Relaxed structures from a DFT study of Rh on Si's site at the perfect screw dislocation in Si (Fd-3m)

They can include metastable forms and reference structures, such as a clean host or a free molecule. Learned potentials proposed many of the starting structures, and made any amorphous part.

The defect in the dipole's cell (RhSi575, charge +1), relaxed in r2SCAN:
576
Lattice="20.3435 -18.8596 1.9249 19.8426 18.8596 -1.9245 0 0 15.3992" pbc="T T T"
Si 28.891 9.811 -0.953
Si 13.284 8.964 -0.691
Si 26.656 9.074 -0.731
Si 13.28 6.608 -0.626
Si 15.503 9.769 -0.552
Si 24.411 13.009 -0.573
Si 17.763 5.878 -0.46
Si 24.438 5.927 -0.53
Si 19.973 9.04 -0.492
Si 22.195 9.845 -0.533
Si 15.505 12.128 -0.523
Si 22.188 12.203 -0.482
Si 19.981 6.683 -0.449
Si 17.722 12.933 -0.443
Si 17.791 3.523 -0.32
Si 17.702 15.287 -0.309
Si 19.913 16.106 -0.29
Si 13.57 -0.453 0.049
Si 15.735 0.364 -0.029
Si 39.064 0.387 0.011
Si 19.851 18.457 -0.042
Si 5.596 0.441 0.081
Si 28.78 0.532 0.288
Si 24.645 -3.506 0.391
Si 13.504 -2.812 0.359
Si 5.487 2.785 0.359
Si 34.526 3.46 0.394
Si 26.868 -2.694 0.527
Si 32.32 2.613 0.546
Si 11.319 -3.703 0.644
Si 7.719 3.509 0.608
Si 11.307 -6.022 0.719
Si 7.711 5.884 0.702
Si 29.141 -6.666 0.828
Si 30.017 6.664 0.849
Si 30.023 9.025 0.923
Si 9.055 -6.688 1.045
Si 9.926 6.651 1.048
Si 9.926 9.017 0.968
Si 31.377 -5.918 1.181
Si 31.356 -3.538 1.247
Si 27.751 3.685 1.247
Si 27.763 6.004 1.173
Si 12.162 9.756 1.191
Si 25.546 9.849 1.242
Si 12.204 2.677 1.349
Si 14.409 5.844 1.346
Si 25.544 12.213 1.303
Si 6.762 -2.665 1.379
Si 16.631 6.646 1.44
Si 23.323 6.708 1.407
Si 16.625 9.003 1.39
Si 23.318 9.065 1.375
Si 18.846 9.806 1.433
Si 14.367 12.932 1.367
Si 4.543 -3.487 1.502
Rh 33.521 -2.748 1.528
Si 25.566 2.794 1.53
Si 14.425 3.486 1.492
Si 21.104 5.904 1.483
Si 18.838 12.161 1.476
Si 21.056 12.968 1.466
Si 10.285 -0.551 1.603
Si 18.915 2.737 1.639
Si 21.127 3.548 1.616
Si 21.026 15.321 1.608
Si 25.499 0.435 1.839
Si 23.335 -0.382 1.917
Si 33.479 -0.442 1.851
Si 35.718 0.35 1.914
Si 2.199 0.417 1.908
Si 12.404 0.353 1.883
Si 18.988 0.386 1.904
Si 16.782 -0.432 1.954
Si 6.676 -0.34 2.028
Si 19.157 -16.122 2.183
Si 21.37 -15.305 2.204
Si 21.282 -3.54 2.207
Si 16.833 -2.785 2.185
Si 21.349 -12.95 2.333
Si 19.089 -6.701 2.338
Si 21.308 -5.894 2.347
Si 14.62 -3.59 2.29
Si 23.495 -2.723 2.253
Si 35.652 2.707 2.276
Si 4.362 3.575 2.285
Si 16.881 -12.224 2.375
Si 23.568 -12.147 2.408
Si 16.875 -9.864 2.425
Si 23.568 -9.788 2.439
Si 19.097 -9.059 2.381
Si 14.632 -5.945 2.42
Si 14.657 -13.032 2.469
Si 25.795 -6.625 2.509
Si 10.154 -2.774 2.511
Si 12.414 -9.092 2.624
Si 25.789 -8.981 2.575
Si 12.417 -6.743 2.631
Si 28.077 -3.494 2.551
Si 31.152 3.479 2.569
Si 28.037 -5.86 2.697
Si 8.813 2.868 2.654
Si 31.154 5.847 2.701
Si 28.801 0.566 2.808
Si 8.71 0.561 2.931
Si 28.893 9.827 2.902
Si 7.934 -5.868 3.036
Si 11.059 5.85 3.042
Si 32.508 -6.751 3.109
Si 28.903 2.869 3.089
Si 26.662 9.073 3.147
Si 7.945 -3.499 3.155
Si 30.306 -2.751 3.236
Si 11.062 3.483 3.182
Si 13.284 6.634 3.229
Si 26.662 6.716 3.159
Si 13.277 8.997 3.165
Si 24.439 5.932 3.329
Si 15.497 9.794 3.289
Si 22.191 9.838 3.314
Si 15.491 12.159 3.321
Si 24.408 12.998 3.266
Si 34.682 -3.553 3.383
Si 17.756 5.87 3.387
Si 19.976 6.677 3.397
Si 19.97 9.034 3.356
Si 22.186 12.195 3.364
Si 17.713 12.944 3.404
Si 36.912 -2.776 3.539
Si 3.393 -2.718 3.484
Si 15.564 2.698 3.474
Si 17.779 3.513 3.526
Si 24.455 3.578 3.454
Si 17.681 15.297 3.541
Si 22.245 2.768 3.562
Si 19.897 16.11 3.56
Si 26.772 -0.338 3.71
Si 3.241 -0.379 3.823
Si 36.882 -0.426 3.797
Si 15.606 0.355 3.829
Si 22.291 0.418 3.83
Si 39.09 0.388 3.839
Si 19.833 18.458 3.835
Si 13.381 -0.46 3.93
Si 20.102 -0.401 3.858
Si 5.407 0.436 3.9
Si 32.499 0.39 3.876
Si 22.495 -16.093 4.102
Si 18.035 -15.35 4.144
Si 17.954 -3.569 4.125
Si 20.165 -2.753 4.103
Si 30.383 -0.527 4.142
Si 24.661 -3.488 4.229
Si 13.49 -2.805 4.208
Si 5.473 2.794 4.21
Si 18.006 -12.99 4.279
Si 24.688 -12.931 4.335
Si 20.229 -12.182 4.268
Si 20.221 -9.823 4.308
Si 22.446 -9.017 4.349
Si 15.756 -6.727 4.332
Si 22.441 -6.658 4.296
Si 17.974 -5.924 4.256
Si 26.893 -2.664 4.345
Si 34.521 3.493 4.262
Si 13.539 -12.244 4.438
Si 15.758 -9.084 4.365
Si 24.666 -5.849 4.39
Si 32.294 2.71 4.417
Si 26.911 -12.15 4.505
Si 13.54 -9.889 4.503
Si 26.911 -9.794 4.517
Si 11.258 -3.528 4.458
Si 7.658 3.684 4.494
Si 11.266 -5.902 4.555
Si 7.67 6.004 4.568
Si 29.15 -6.685 4.69
Si 30.019 6.652 4.693
Si 29.14 -9.044 4.763
Si 9.929 9.025 4.82
Si 30.02 9.015 4.767
Si 9.05 -6.669 4.903
Si 9.922 6.666 4.894
Si 31.401 -6.023 5.018
Si 27.803 5.886 5.038
Si 31.422 -3.706 5.1
Si 27.81 3.512 5.135
Si 12.158 9.775 5.067
Si 25.53 9.872 5.09
Si 6.771 -2.697 5.199
Si 12.214 2.648 5.226
Si 14.409 5.832 5.192
Si 16.622 9.01 5.232
Si 23.312 9.067 5.226
Si 25.53 12.226 5.156
Si 14.378 12.918 5.249
Si 4.549 -3.505 5.34
Si 14.433 3.469 5.345
Si 21.096 5.908 5.332
Si 16.628 6.647 5.286
Si 23.314 6.71 5.257
Si 18.846 9.807 5.279
Si 18.84 12.165 5.321
Si 21.06 12.972 5.312
Si 33.594 -2.799 5.361
Si 25.58 2.787 5.38
Si 8.69 0.531 5.452
Si 18.906 2.739 5.484
Si 21.118 3.553 5.462
Si 21.032 15.327 5.451
Si 6.571 -0.373 5.733
Si 33.664 -0.445 5.697
Si 18.967 0.387 5.729
Si 25.69 0.443 5.657
Si 16.779 -0.435 5.757
Si 23.465 -0.373 5.757
Si 2.198 0.415 5.808
Si 35.829 0.367 5.775
Si 12.301 0.323 5.876
Si 19.169 -16.123 6.03
Si 21.381 -15.313 6.049
Si 16.826 -2.785 6.024
Si 14.615 -3.595 6.134
Si 21.3 -3.529 6.056
Si 23.521 -2.715 6.103
Si 35.679 2.707 6.115
Si 4.359 3.573 6.141
Si 21.355 -12.957 6.182
Si 16.886 -12.21 6.229
Si 19.102 -9.05 6.233
Si 19.095 -6.693 6.19
Si 21.316 -5.886 6.198
Si 14.663 -13.008 6.329
Si 23.574 -12.154 6.257
Si 16.88 -9.853 6.277
Si 23.566 -9.798 6.288
Si 14.631 -5.949 6.26
Si 12.408 -9.09 6.446
Si 25.793 -9.016 6.419
Si 12.408 -6.733 6.432
Si 25.788 -6.653 6.354
Si 28.015 -3.502 6.402
Si 8.822 2.753 6.361
Si 28.012 -5.868 6.541
Si 10.162 -2.884 6.505
Si 31.118 3.496 6.454
Si 31.135 5.862 6.564
Si 30.362 -0.575 6.661
Si 28.89 9.814 6.747
Si 10.267 -0.578 6.781
Si 7.917 -5.864 6.896
Si 30.258 -2.882 6.932
Si 11.042 5.844 6.884
Si 32.502 -6.729 7.005
Si 7.914 -3.499 7.035
Si 11.03 3.476 7.004
Si 26.652 6.726 6.962
Si 13.283 8.964 7.008
Si 26.656 9.075 6.969
Si 28.913 2.761 7.083
Si 13.279 6.609 7.073
Si 15.501 9.774 7.146
Si 24.409 13.009 7.128
Si 17.761 5.884 7.238
Si 24.438 5.928 7.17
Si 19.971 9.042 7.207
Si 22.193 9.846 7.166
Si 15.503 12.132 7.177
Si 22.185 12.204 7.218
Si 34.714 -3.591 7.299
Si 3.409 -2.72 7.324
Si 15.581 2.706 7.332
Si 24.449 3.573 7.298
Si 19.98 6.685 7.25
Si 17.719 12.934 7.256
Si 36.917 -2.778 7.415
Si 22.238 2.768 7.402
Si 17.789 3.527 7.379
Si 17.699 15.288 7.39
Si 19.908 16.106 7.411
Si 32.394 0.329 7.568
Si 22.288 0.414 7.631
Si 13.57 -0.453 7.748
Si 3.372 -0.377 7.681
Si 20.081 -0.402 7.682
Si 26.665 -0.37 7.704
Si 36.873 -0.43 7.688
Si 15.735 0.364 7.67
Si 39.063 0.388 7.712
Si 19.851 18.457 7.658
Si 5.597 0.439 7.781
Si 20.16 -2.752 7.943
Si 22.49 -16.092 7.963
Si 18.045 -15.335 7.988
Si 17.947 -3.564 7.969
Si 28.783 0.535 7.987
Si 18.016 -12.982 8.127
Si 20.234 -12.178 8.114
Si 22.439 -6.663 8.146
Si 17.967 -5.92 8.104
Si 24.646 -3.505 8.091
Si 13.504 -2.812 8.058
Si 5.486 2.784 8.058
Si 34.526 3.474 8.095
Si 24.69 -12.931 8.195
Si 20.225 -9.823 8.156
Si 15.753 -9.08 8.216
Si 22.445 -9.019 8.197
Si 15.748 -6.723 8.183
Si 24.661 -5.863 8.238
Si 26.866 -2.694 8.231
Si 32.307 2.653 8.221
Si 13.526 -12.227 8.293
Si 11.319 -3.703 8.343
Si 7.718 3.507 8.307
Si 26.905 -12.131 8.403
Si 13.525 -9.863 8.351
Si 26.908 -9.78 8.394
Si 11.307 -6.022 8.419
Si 7.71 5.882 8.401
Si 29.143 -6.673 8.534
Si 29.143 -9.037 8.615
Si 30.014 6.674 8.555
Si 30.022 9.032 8.625
Si 9.055 -6.687 8.745
Si 9.925 6.65 8.748
Si 9.924 9.013 8.667
Si 31.356 -5.903 8.881
Si 27.748 3.687 8.95
Si 27.762 6.006 8.874
Si 12.159 9.758 8.888
Si 25.546 9.849 8.942
Si 31.35 -3.528 8.977
Si 12.204 2.677 9.049
Si 14.409 5.844 9.044
Si 25.544 12.213 9.003
Si 6.758 -2.667 9.08
Si 16.629 6.649 9.141
Si 23.323 6.708 9.106
Si 16.623 9.008 9.089
Si 23.318 9.065 9.074
Si 18.845 9.808 9.133
Si 14.375 12.91 9.091
Si 4.537 -3.488 9.203
Si 33.576 -2.798 9.23
Si 25.564 2.796 9.229
Si 14.425 3.485 9.191
Si 21.104 5.905 9.182
Si 18.835 12.163 9.177
Si 21.053 12.969 9.168
Si 10.285 -0.551 9.302
Si 18.915 2.738 9.337
Si 21.127 3.548 9.315
Si 21.017 15.322 9.312
Si 33.474 -0.456 9.513
Si 25.497 0.438 9.536
Si 23.333 -0.38 9.615
Si 2.198 0.416 9.608
Si 12.405 0.353 9.582
Si 18.988 0.387 9.602
Si 35.699 0.362 9.614
Si 16.782 -0.431 9.653
Si 6.675 -0.341 9.729
Si 19.16 -16.12 9.883
Si 21.371 -15.305 9.903
Si 21.276 -3.539 9.904
Si 16.835 -2.784 9.883
Si 23.485 -2.722 9.947
Si 21.349 -12.95 10.033
Si 19.089 -6.7 10.037
Si 21.307 -5.893 10.046
Si 14.621 -3.589 9.988
Si 35.658 2.705 9.968
Si 4.362 3.574 9.985
Si 16.883 -12.218 10.075
Si 23.567 -12.148 10.107
Si 16.876 -9.86 10.124
Si 23.565 -9.791 10.139
Si 19.098 -9.056 10.081
Si 14.633 -5.944 10.119
Si 14.66 -13.023 10.167
Si 25.789 -6.63 10.209
Si 10.153 -2.775 10.211
Si 12.415 -9.09 10.325
Si 25.785 -8.985 10.275
Si 12.418 -6.741 10.331
Si 28.037 -3.498 10.275
Si 31.152 3.481 10.265
Si 28.025 -5.865 10.396
Si 8.813 2.867 10.354
Si 31.153 5.846 10.401
Si 28.8 0.561 10.508
Si 8.71 0.56 10.631
Si 28.895 9.824 10.607
Si 7.935 -5.87 10.738
Si 11.059 5.848 10.741
Si 32.505 -6.752 10.803
Si 28.905 2.866 10.787
Si 26.663 9.073 10.847
Si 7.945 -3.5 10.855
Si 30.243 -2.774 10.922
Si 11.061 3.481 10.882
Si 13.284 6.631 10.928
Si 26.662 6.716 10.86
Si 13.277 8.994 10.862
Si 24.439 5.933 11.03
Si 15.499 9.783 11.003
Si 22.192 9.838 11.014
Si 15.494 12.145 11.03
Si 24.408 12.998 10.966
Si 17.757 5.87 11.086
Si 19.976 6.677 11.097
Si 19.97 9.034 11.055
Si 22.187 12.195 11.064
Si 17.712 12.941 11.112
Si 34.713 -3.599 11.151
Si 3.387 -2.719 11.187
Si 15.564 2.698 11.173
Si 17.78 3.513 11.225
Si 24.455 3.578 11.155
Si 17.672 15.295 11.25
Si 36.919 -2.784 11.255
Si 22.244 2.769 11.262
Si 19.89 16.109 11.275
Si 26.764 -0.339 11.407
Si 3.24 -0.378 11.523
Si 36.875 -0.431 11.485
Si 15.606 0.355 11.528
Si 22.29 0.418 11.529
Si 39.082 0.386 11.536
Si 19.831 18.46 11.532
Si 13.381 -0.46 11.629
Si 20.101 -0.401 11.557
Si 5.406 0.435 11.6
Si 32.495 0.352 11.559
Si 22.495 -16.094 11.802
Si 18.032 -15.344 11.841
Si 17.952 -3.569 11.824
Si 20.163 -2.753 11.801
Si 30.376 -0.553 11.834
Si 24.628 -3.489 11.933
Si 13.491 -2.804 11.907
Si 5.472 2.794 11.91
Si 18.008 -12.987 11.978
Si 24.688 -12.932 12.034
Si 20.229 -12.18 11.968
Si 20.221 -9.822 12.008
Si 22.444 -9.018 12.049
Si 15.756 -6.727 12.032
Si 22.436 -6.659 11.996
Si 17.974 -5.924 11.956
Si 26.844 -2.666 12.044
Si 34.52 3.486 11.954
Si 13.54 -12.243 12.138
Si 15.758 -9.083 12.065
Si 24.659 -5.851 12.089
Si 32.301 2.674 12.095
Si 26.91 -12.152 12.204
Si 13.54 -9.889 12.203
Si 26.909 -9.798 12.215
Si 11.259 -3.528 12.158
Si 7.658 3.683 12.194
Si 11.267 -5.903 12.256
Si 7.669 6.002 12.267
Si 29.144 -6.691 12.384
Si 30.025 6.637 12.399
Si 29.138 -9.048 12.461
Si 9.928 9.021 12.517
Si 30.023 9.006 12.471
Si 9.052 -6.671 12.606
Si 9.922 6.663 12.593
Si 31.394 -6.026 12.712
Si 27.804 5.883 12.738
Si 31.407 -3.707 12.786
Si 27.811 3.509 12.833
Si 12.158 9.766 12.764
Si 25.531 9.872 12.79
Si 6.771 -2.698 12.899
Si 12.214 2.648 12.926
Si 14.409 5.832 12.892
Si 16.627 9 12.937
Si 23.312 9.067 12.925
Si 25.53 12.226 12.856
Si 4.549 -3.504 13.039
Si 14.433 3.468 13.045
Si 21.096 5.907 13.032
Si 16.631 6.64 12.989
Si 23.314 6.71 12.957
Si 18.849 9.805 12.981
Si 18.843 12.163 13.022
Si 14.369 12.915 12.964
Si 21.063 12.971 13.013
Si 33.587 -2.817 13.095
Si 25.58 2.787 13.081
Si 8.691 0.531 13.152
Si 18.906 2.738 13.184
Si 21.117 3.552 13.162
Si 21.037 15.328 13.152
Si 33.67 -0.463 13.384
Si 6.572 -0.373 13.433
Si 18.968 0.385 13.429
Si 25.687 0.442 13.355
Si 16.779 -0.435 13.457
Si 23.462 -0.373 13.457
Si 2.196 0.415 13.507
Si 35.83 0.361 13.469
Si 12.302 0.322 13.576
Si 19.166 -16.124 13.727
Si 21.378 -15.314 13.748
Si 16.825 -2.785 13.725
Si 14.615 -3.595 13.834
Si 21.289 -3.53 13.76
Si 23.505 -2.715 13.808
Si 35.676 2.699 13.808
Si 4.359 3.575 13.841
Si 21.354 -12.958 13.881
Si 16.884 -12.212 13.927
Si 19.1 -9.051 13.933
Si 19.093 -6.694 13.891
Si 21.313 -5.886 13.899
Si 14.663 -13.016 14.027
Si 23.574 -12.155 13.957
Si 16.878 -9.855 13.976
Si 23.565 -9.799 13.988
Si 14.631 -5.95 13.961
Si 12.408 -9.093 14.147
Si 25.793 -9.017 14.118
Si 12.408 -6.735 14.133
Si 25.782 -6.655 14.052
Si 27.985 -3.507 14.082
Si 8.822 2.754 14.061
Si 28.008 -5.871 14.234
Si 10.164 -2.884 14.204
Si 31.135 3.447 14.151
Si 31.145 5.829 14.267
Si 30.342 -0.59 14.353
Si 10.267 -0.578 14.48
Si 7.918 -5.864 14.596
Si 30.234 -2.898 14.619
Si 11.042 5.845 14.584
Si 32.499 -6.74 14.693
Si 7.916 -3.498 14.734
Si 11.03 3.476 14.704
Si 26.653 6.725 14.661
Si 28.915 2.752 14.78
Si 3.413 -2.72 15.025
Si 15.581 2.706 15.032
Si 24.45 3.572 14.999
Si 34.663 -3.585 15.066
Si 36.894 -2.78 15.138
Si 22.238 2.767 15.102
Si 32.395 0.261 15.251
Si 22.288 0.414 15.333
Si 3.371 -0.376 15.38
Si 20.081 -0.402 15.383
Si 26.662 -0.37 15.403
Si 36.874 -0.433 15.382
Si 20.156 -2.753 15.649
Si 22.489 -16.091 15.663
Si 18.042 -15.339 15.686
Si 17.944 -3.565 15.672
Si 18.014 -12.985 15.825
Si 20.232 -12.179 15.813
Si 22.438 -6.663 15.846
Si 17.966 -5.922 15.805
Si 24.691 -12.928 15.894
Si 20.224 -9.824 15.856
Si 15.752 -9.084 15.916
Si 22.445 -9.02 15.897
Si 15.746 -6.726 15.883
Si 24.661 -5.863 15.938
Si 13.527 -12.236 15.992
Si 26.908 -12.128 16.103
Si 13.524 -9.87 16.052
Si 26.91 -9.775 16.093
Si 29.151 -9.035 16.312
